Simulation summary

ZrTeHI, two-dimensional crystal | HSE06 (remark: doubtful) | valence band maximum below the vacuum level 4.7 eV
pyrite-type FeTe2, (001)-oriented surface, 12.4 Å film | PBEsol | valence band maximum below the vacuum level 4.6 eV
CdSnSb2 [I-42d], (110) surface, 18.4 Å film | LDA | valence band maximum below the vacuum level 4.6 eV
CsGeBiBr6 [P312], (11-20)-oriented surface, 7.3 Å film | HSE12s | valence band maximum below the vacuum level 7.1 eV
Pb2MgSSe2 [Imm2], (100)-oriented surface, 10.2 Å film | LDA | valence band maximum below the vacuum level 4.4 eV
ReTl2Br6 [C2/m], two-dimensional crystal, 1 layer | LDA (remark: not the ground state) | valence band maximum below the vacuum level 5.7 eV
CsBr2 [I4/mmm], (110)-oriented surface, 3.4 Å film | HSE06 | valence band maximum below the vacuum level 6.2 eV
ordered WS1.5Te0.5, two-dimensional crystal | r2SCAN+rVV10 (remark: doubtful) | valence band maximum below the vacuum level 6.0 eV
GaAlN2, (010) film, about 8 Å thick | HSEsol | valence band maximum below the vacuum level 5.4 eV
CaWO4 [I41/a], (101) surface, 4.7 Å film | r2SCAN | valence band maximum below the vacuum level 7.6 eV
RbSb [P212121], (100)-oriented surface, 10.8 Å film | r2SCAN+rVV10 | valence band maximum below the vacuum level 3.1 eV
ordered InAs0.2Sb0.8 [Imm2], (100)-oriented surface, 9.1 Å film | r2SCAN | valence band maximum below the vacuum level 4.9 eV
Bi2S3 [R-3c], (0001)-oriented surface, 12.4 Å film | PBEsol | valence band maximum below the vacuum level 4.8 eV
ordered Mg0.25Cd0.75S0.25Te0.75 [R3m], (11-20)-oriented surface, 8.9 Å film | PBEsol | valence band maximum below the vacuum level 5.6 eV
CoAsO4 [C2/m], sheet, 2 layers | rVV10 | valence band maximum below the vacuum level 7.4 eV
LiAg3Cl4 [I-42m], (100) surface, 14.5 Å film | PBEsol | valence band maximum below the vacuum level 7.2 eV
Ti2Ga2O7 [P21/c], (010)-oriented surface, 4.9 Å film | HSEsol | valence band maximum below the vacuum level 8.2 eV
HgZrS2 [C2/c], (100)-oriented surface, 6.2 Å film | BLYP | valence band maximum below the vacuum level 5.1 eV
Bi2MgO6 [P42/mnm], (001)-oriented surface, 4.9 Å film | PBEsol+D3(BJ) | valence band maximum below the vacuum level 6.4 eV
LuAgTe2 [P-3m1], (11-20) surface, 10.6 Å film | PBEsol | valence band maximum below the vacuum level 5.0 eV
SnKF3 [R-3], (10-11)-oriented surface, 5.3 Å film | PBEsol | valence band maximum below the vacuum level 5.2 eV
TiCsO6I [P312], (11-20)-oriented surface, 5.2 Å film | vdW-DF2 | valence band maximum below the vacuum level 7.1 eV
Pb2HgO2Cl2 [C2/m], (110) surface, 3.7 Å film | PBEsol | valence band maximum below the vacuum level 5.7 eV
Rb2NaAs [P63/mmc], (11-20) surface, 10.8 Å film | r2SCAN+D4 | valence band maximum below the vacuum level 2.6 eV